| crystal | symmetry | system | functional | longest Rh–neighbour distance in the first coordination sphere [angstrom] | mean strain normal to the load axis [%] |
|---|---|---|---|---|---|
| Pb1 Rh10 Sn1 | C2/m, monoclinic | uniaxial [100] strain of -2% | r²SCAN | 2.857 | 0.754 |